DFT results

crystal; space group; case; theory; remark; result; experiment
RhCu3Al8; C2; -2.4% biaxial strain in the (001) plane; LDA; -; "cell length a 7.416 angstrom; cell parameter along the b axis 5.829 angstrom; c lattice constant 8.031 angstrom; density ρ 4.986 g/cc; nearest-neighbor distance averaged over all atoms 2.438 angstrom; minimum first-shell distance around Al 2.458 angstrom"; -
PdNi3Ge2Si2; Pm; -; r²SCAN; -; volume per atom 13.3 A^3/atom; -
C40 VSi2; P6422; -1.5% uniaxial strain along [11-20]; LDA; -; DOS within ~0.2 eV of EF 0.586 states/eV per atom; -
Al2SbAs; P-4m2; -; r²SCAN; -; "aggregate shear-wave velocity VS 3.080 km/s; Debye temperature derived from elastic moduli 343.4 K"; -
InGa6Sb7; R3m; -; PBE; -; "cell length a 4.443 angstrom; c lattice constant 76.08 angstrom; density ρ 5.306 g/cc; nearest-neighbor distance averaged over all atoms 2.702 angstrom"; -
GdW2BSi; Cmcm; -; PBE+U; -; highest spin magnetic moment among all atomic sites 6.890 μB; -
Co2InSb; P21; at 4 GPa; PBEsol; doubtful; DOS within ~0.2 eV of EF 0.485 states/eV per atom; -
6H-SiC; P63mc; -; MACE-MPA-0 (machine-learned potential); doubtful: it includes the strain energy of another functional's geometry; total energy with respect to the P3m1 structure -786.0 meV per atom; -
Sc2GaAl3N6; P3m1; -; PET-OMAD-S+D3(BJ) (machine-learned potential); -; bulk elastic modulus 233 GPa; -
Sc3AlN4; P-43m; +0.75% uniaxial strain along [110]; PBEsol; -; volume per atom 13.3 A^3/atom; -
CrFeCo4Ge2; R-3m; on the lattice of CrFeRh4Ge2; PBEsol; -; "nearest-neighbor distance averaged over all atoms 2.559 angstrom; average distance from the Co site to its first coordination shell 2.694 angstrom"; -
GaAlAsSb; R3m; -; PBE+D3(BJ); -; "orientationally averaged effective hole mass (harmonic average) 0.111 mₑ; G_Hill 33.93 GPa; Young's modulus E in the Hill approximation 85.57 GPa; c11 110.3 GPa; c12 41.10 GPa"; -
low quartz (SiO2); -; -1.5% biaxial strain in the (11-20) plane; PBE+D3(BJ); doubtful; orientationally averaged effective hole mass (harmonic average) 2.974 mₑ; -
KLaHfTiO6; F-43m; at 6 GPa; r²SCAN; -; theoretical band gap Eg 2.94 eV; -
HfTiSe4; -; sheet, +4% uniaxial strain along a shortest lattice vector; LDA; -; "E(ε) − E(0) 12.25 meV per atom; in-plane uniaxial stress (+ tensile, − compressive) 2.545 N/m"; -
PbSiGe2; P3m1; -0.75% uniaxial strain along [0001]; r²SCAN+rVV10; -; DOS within ~0.2 eV of EF 0.097 states/eV per atom; -
TiSnTe4; P2/m; -2% uniaxial strain along [010]; PBE+D3(BJ); -; "cell length a 6.213 angstrom; cell parameter along the b axis 3.753 angstrom; c lattice constant 7.310 angstrom; density ρ 6.606 g/cc; nearest-neighbor distance averaged over all atoms 2.793 angstrom; minimum first-shell distance around Ti 2.756 angstrom"; -
Ca3Cu2O4Cl2; I4/mmm; -; PBEsol; -; volume per atom 14.0 A^3/atom; -
YCu2Er; Fm-3m; on the lattice of YCu2In; PBE+U; -; "DOS within ~0.2 eV of EF 0.548 states/eV per atom; Fermi velocity averaged over the Fermi surface 5.041 10⁵ m/s; spin polarization P close to the Fermi level -3.82 %; highest spin magnetic moment among all atomic sites 2.984 μB"; -
NiCu8Sb3; I-4m2; -0.5% uniaxial strain along [001]; PBEsol; -; volume per atom 14.0 A^3/atom; -
cubic NbC; -; -2.4% biaxial strain in the (001) plane, other dimensions held; PBEsol; -; "DOS within ~0.2 eV of EF 0.340 states/eV per atom; Fermi velocity averaged over the Fermi surface 8.503 10⁵ m/s; E(ε) − E(0) 37.52 meV per atom; half-trace of the in-plane stress tensor (compression negative) -23.54 GPa"; -
In3GaSe4; Pm; -3.6% uniaxial strain along [100]; PBE+D3(BJ); -; "orientationally averaged effective hole mass (harmonic average) 0.165 mₑ; E(ε) − E(0) 6.992 meV per atom; axial stress under uniaxial loading (tensile positive) -2.170 GPa"; -
InGaO3; R32; -1.5% biaxial strain in the (10-10) plane; PBE; without LO-TO splitting; highest Γ-point phonon frequency 617 cm⁻¹; -
rocksalt TaC; Fm-3m; -; AM05; -; E_f -0.65 eV/atom; formation enthalpy -144.7 kJ/mol (298 K)
Sr2MgTeO6; C2/m; -; PBE; doubtful; orientationally averaged effective hole mass (harmonic average) 1.632 mₑ; -
GeSSe; -; sheet; HSE06; doubtful; E_vac − E_CBM 5.32 eV; -
AlB2-type LuB2; -; -0.5% biaxial strain in the (0001) plane; PET-MAD-S 1.6 (machine-learned potential); -; "E(ε) − E(0) 0.587 meV per atom; half-trace of the in-plane stress tensor (compression negative) -1.730 GPa"; -
LaLuO3; P3m1; -; WC; doubtful; conduction-band effective mass 1.44 mₑ; -
In2Ga2AsBi3; R3m; -; LAK; doubtful: it includes the strain energy of another functional's geometry; E_f -0.16 eV/atom; -
Mg2PbAsBr3; P4/mmm; -; PBE; -; DOS within ~0.2 eV of EF 0.130 states/eV per atom; -
Mg2MoB6; P6/mmm; -; PBEsol; -; volume per atom 9.1 A^3/atom; -
Sr2HfTiO6; P4/mcc; -; PBE; -; volume per atom 13.1 A^3/atom; -